Calculated properties

crystal & symmetry & method & volume [Å^3/atom] \\
\hline
Mg$_4$In$_4$Ga & Cm & MACE-MPA-0 (machine-learned potential) & 23.4 \\